crystal	space group	case	theory	result
zirconium molybdenum aluminum nitride (Zr$_{3}$Mo$_{2}$AlN$_{6}$)	P3m1, trigonal	+3% [0001] uniaxial strain	DFT (PBE)	near-Fermi-level density of states (DOS, window half-width ≈ 0.4 eV) 0.344 states/eV per atom
hafnium titanium molybdenum nitride (Hf$_{3}$Ti$_{2}$MoN$_{6}$)	Pm, monoclinic	-2.4% equibiaxial strain in (010), other strain components zero	DFT (PBEsol)	near-Fermi-level density of states (DOS, window half-width ≈ 0.4 eV) 0.359 states/eV per atom; energy relative to the unstrained structure 27.57 meV per atom; ⟨σ$_{∥}$⟩ (tension positive) -18.47 GPa
bismuth ruthenium oxide (BiRuO$_{3}$)	P4mm, tetragonal	-	rev-vdW-DF2	near-Fermi-level density of states (DOS, window half-width ≈ 0.4 eV) 0.538 states/eV per atom
Zr$_{6}$CN$_{5}$	P2/m, monoclinic	+1.2% [100] uniaxial strain	r2SCAN meta-GGA	near-Fermi-level density of states (DOS, window half-width ≈ 0.4 eV) 0.297 states/eV per atom; energy relative to the unstrained structure 1.996 meV per atom; uniaxial tensile stress (negative in compression) 4.531 GPa